First-principles data

rev-vdW-DF2//r²SCAN+rVV10 gives the reaction Sc* + 3 F* + 3 HCl(g) → Sc vacancy + ScCl3(g) + 3 HF(g) at a top Sc atom (originally bonded to 6 F) on six-coordinated surface site of ScF3(100) (1.62 nm^2 surface supercell) (remark: r2SCAN+rVV10 missed its lab check on which materials etch; includes a rearrangement of the surface; the vacancy's form may be peculiar to r2SCAN+rVV10) an overall energy of reaction per atom etched of 4.87 eV. RPBE//r²SCAN+rVV10 predicts that the etch reaction CaF2(s) + HCl(g) → CaFCl(g) + HF(g) of solid CaF2 [Fm-3m] (remark: only r2SCAN+rVV10 has a lab check's verdict) has an overall energy of reaction per atom etched of 2.99 eV. rev-vdW-DF2//r²SCAN+rVV10 predicts that the reaction Zn* + 2 F* + 2 NH3(g) → Zn vacancy + ZnF2(NH3)2(g) at a top Zn atom (originally bonded to 4 F and 1 O) on fluorinated wz-ZnO(10-10), 11.9 F nm⁻² (1.34 nm^2 surface supercell) (remark: not checked against measurements; the surface is metastable, as it has a lower form) has an overall energy of reaction per atom etched of 0.66 eV. rev-vdW-DF2//r²SCAN+rVV10 gives the reaction Al* + 3 F* + HBr(g) → Al vacancy + AlF2Br(g) + HF(g) at a top Al atom (originally bonded to 3 O and 3 F) on surface-fluorinated α-Al2O3(0001), 15.3 F nm⁻² (1.37 nm^2 surface supercell) (remark: r2SCAN+rVV10 missed its lab check on which materials etch) an overall energy of reaction per atom etched of 4.25 eV. r²SCAN+rVV10 gives the reaction Hf* + 4 F* + SiH4(g) → Hf vacancy + HfHF3(g) + SiH3F(g) at a top Hf atom (originally bonded to already come out onto the surface, 6.3 Å from its site, and has 6 F) on F-covered monoclinic HfO2(-111), 18.3 F atoms/nm² (with surface reconstruction, 1.31 nm² surface cell) (remark: this method missed its lab check on which materials etch; the surface has many rebuilt forms, and lower ones may exist; the surface is metastable, as it has a lower form) an overall energy of reaction per atom etched of 3.85 eV. RPBE//r²SCAN+rVV10 gives the reaction Zn* + 2 F* + HCl(g) → ZnFCl(g) + HF(g) at the added Zn atom (originally bonded to 5 F) on ZnF2(110) carrying one additional ZnF2 formula unit (1.65 nm^2 surface supercell) (remark: r2SCAN+rVV10 missed its lab check on which materials etch) an overall energy of reaction per atom etched of 0.10 eV. HSE06-D3(BJ)//r²SCAN+rVV10 gives the etch reaction ZrF4(s) + 2 Hacac(g) → ZrF2(acac)2(g) + 2 HF(g) of solid ZrF4 [C2/c] (remark: only r2SCAN+rVV10 has a lab check's verdict) an overall energy of reaction per atom etched of 1.86 eV. RPBE//r²SCAN+rVV10 gives the reaction Hf* + 4 F* + 3 CH4(g) → Hf vacancy + HfF(CH3)3(g) + 3 HF(g) at a top Hf atom (originally bonded to 6 F) on amorphous HfOF2 (a-HfOF2) (1.39 nm^2 surface supercell) (remark: r2SCAN+rVV10 missed its lab check on which materials etch; one site of one small amorphous model) an overall energy of reaction per atom etched of 7.78 eV. HSE06-D3(BJ)//r²SCAN+rVV10 predicts that the reaction Hf* + 4 F* + 3 Hhfac(g) → Hf vacancy + HfF(hfac)3(g) + 3 HF(g) at a top Hf atom (originally bonded to 6 F) on amorphous HfF4 (a-HfF4) (1.39 nm^2 surface supercell) (remark: r2SCAN+rVV10 missed its lab check on which materials etch; one site of one small amorphous model) has an overall energy of reaction per atom etched of 2.26 eV. rev-vdW-DF2//r²SCAN+rVV10 gives the reaction Pd* + 2 Cl* + TMEDA(g) → Pd vacancy + PdCl2(TMEDA)(g) (TMEDA = tetramethylethylenediamine) at a top Pd atom (originally bonded to 4 Cl) on (110) surface of α-PdCl2 (1.55 nm^2 surface supercell) (remark: not checked against measurements) an overall energy of reaction per atom etched of 1.43 eV. rev-vdW-DF2//r²SCAN+rVV10 gives the etch reaction LaF3(s) + CH3COOH(g) → LaF2(CH3COO)(g) + HF(g) of solid LaF3 [P-3c1] (remark: only r2SCAN+rVV10 has a lab check's verdict) an overall energy of reaction per atom etched of 3.77 eV. HSE06-D3(BJ)//r²SCAN+rVV10 gives the etch reaction AlF3(s) + NH3(g) → AlF2(NH2)(g) + HF(g) of solid AlF3 [R-3c] (remark: only r2SCAN+rVV10 has a lab check's verdict) an overall energy of reaction per atom etched of 3.93 eV. rev-vdW-DF2//r²SCAN+rVV10 gives the reaction In* + 3 F* + 2 Hacac(g) → In vacancy + InF(acac)2(g) + 2 HF(g) at a top In atom (originally bonded to 3 O and 3 F) on fluorinated bixbyite In2O3(111), with 3.4 F per nm² (1.78 nm² cell) (remark: r2SCAN+rVV10 missed its lab check on which materials etch) an overall energy of reaction per atom etched of 4.49 eV. r²SCAN+rVV10 gives the reaction Mg* + 2 CH3OH(g) → Mg vacancy holding 2 H + Mg(OCH3)2(g) at a top Mg atom (originally bonded to 5 O) on MgO (100) surface, no adsorbates (1.41 nm^2 surface supercell) (remark: this method missed its lab check on which materials etch) an overall energy of reaction per atom etched of 2.83 eV. RPBE//r²SCAN+rVV10 predicts that the reaction Zr* + 4 F* + HNMe2(g) → Zr vacancy + ZrF3(NMe2)(g) + HF(g) at a top Zr atom (originally bonded to 6 F) on β-ZrF4 (-111) surface (1.80 nm^2 surface supercell) (remark: r2SCAN+rVV10 missed its lab check on which materials etch) has an overall energy of reaction per atom etched of 1.72 eV. HSE06-D3(BJ)//r²SCAN+rVV10 gives the reaction Sn* + 4 F* + 2 pyridine(g) → Sn vacancy + SnF4(py)2(g) (py = pyridine) at a top Sn atom (originally bonded to 6 F) on SnF4(001) (1.65 nm² cell) (remark: not checked against measurements) an overall energy of reaction per atom etched of 1.52 eV. rev-vdW-DF2//r²SCAN+rVV10 predicts that the reaction Ga* + 3 F* + 2 HCl(g) → Ga vacancy + GaFCl2(g) + 2 HF(g) at a top Ga atom (originally bonded to 5 F) on amorphous GaF3 (a-GaF3) (1.39 nm^2 surface supercell) (remark: r2SCAN+rVV10 missed its lab check on which materials etch; one site of one small amorphous model) has an overall energy of reaction per atom etched of 1.69 eV. HSE06-D3(BJ)//r²SCAN+rVV10 predicts that the etch reaction NiO(s) + 2 Hacac(g) → Ni(acac)2(g) + H2O(g) of bulk NiO [Fm-3m] (remark: only r2SCAN+rVV10 has a lab check's verdict; another spin state is close in energy) has an overall energy of reaction per atom etched of 0.63 eV. r²SCAN+rVV10 predicts that the etch reaction NiCl2(s) + 2 CH3CN(g) → NiCl2(CH3CN)2(g) of solid NiCl2 [R-3m] (remark: another spin state is close in energy) has an overall energy of reaction per atom etched of 0.83 eV. r²SCAN+rVV10 gives the reaction Zr* + 4 F* + 3 Ga(NMe2)3(g) → Zr vacancy + ZrF(NMe2)3(g) + 3 GaF(NMe2)2(g) at a top Zr atom (originally bonded to already come out onto the surface, 6.4 Å from its site, and has 6 F) on fluorinated monoclinic ZrO2(-111), with 18.0 F per nm² (in a rebuilt form of the surface, 1.33 nm² cell) (remark: this method missed its lab check on which materials etch; the surface has many rebuilt forms, and lower ones may exist; the surface is metastable, as it has a lower form) an overall energy of reaction per atom etched of 3.87 eV. HSE06-D3(BJ)//r²SCAN+rVV10 gives the reaction Y* + 3 F* + 3 Hacac(g) → Y vacancy + Y(acac)3(g) + 3 HF(g) at a top Y atom (originally bonded to 8 F) on (010)-oriented YF3 surface (1.66 nm^2 surface supercell) (remark: r2SCAN+rVV10 missed its lab check on which materials etch) an overall energy of reaction per atom etched of 4.52 eV. ωB97M-V//r²SCAN+rVV10 gives the reaction Ga* + 3 F* + 2 Htfac(g) → Ga vacancy + GaF(tfac)2(g) + 2 HF(g) (tfac = trifluoroacetylacetonate) at a top Ga atom (originally bonded to 3 F and 2 O) on fluorinated β-Ga2O3(010), with 11.6 F per nm² (1.37 nm² cell) (remark: r2SCAN+rVV10 missed its lab check on which materials etch; the surface is metastable, as it has a lower form) an overall energy of reaction per atom etched of 3.76 eV. RPBE//r²SCAN+rVV10 gives the reaction Co* + 2 Cl* + 2 pyridine(g) → Co vacancy + CoCl2(py)2(g) (py = pyridine) at a top Co atom (originally bonded to 5 Cl) on (10-14)-oriented CoCl2 surface (1.49 nm^2 surface supercell) (remark: not checked against measurements) an overall energy of reaction per atom etched of -0.86 eV. HSE06-D3(BJ)//r²SCAN+rVV10 gives the reaction Mg* + 2 Cl* + CO(g) → Mg vacancy + MgCl2(CO)(g) at a top Mg atom (originally bonded to 5 Cl) on (10-14)-oriented MgCl2 surface (1.56 nm^2 surface supercell) (remark: not checked against measurements) an overall energy of reaction per atom etched of 3.03 eV.